DFT results

compound	case	theory	remark	zone-folding-corrected Fermi velocity ratio v_F(doped)/v_F(undoped band)
Si3Ge (space group P-4m2) with 4.17% of the Si atoms replaced by In (1.5×10²¹ cm⁻³)	ordered alloy, periodic array of neutral dopants, site beside 2 Si and 2 Ge, at the undoped r2SCAN lattice, site symmetry mm2, no spin-orbit coupling	TASK on r2SCAN geometries	not checked against measurements; another form is close in energy, and other methods may prefer it; the mass is rough, as the band is strongly mixed	0.98